{"formula": "NiSb2", "sg": "Fm-3m", "xc": "PBEsol", "mean density of states in a window of roughly ±0.2 eV centred on E_F [states/eV per atom]": 0.342, "Fermi-surface average of v_F [10⁵ m/s]": 5.813, "G_VRH [GPa]": 24.21, "Hill-averaged Young's modulus [GPa]": 67.09, "elastic tensor component C11 [GPa]": 178.5, "elastic tensor component C12 [GPa]": 57.03}
{"formula": "ScZn2", "sg": "P6/mmm", "xc": "r2SCAN", "mean density of states in a window of roughly ±0.2 eV centred on E_F [states/eV per atom]": 0.600, "Fermi-surface average of v_F [10⁵ m/s]": 5.309}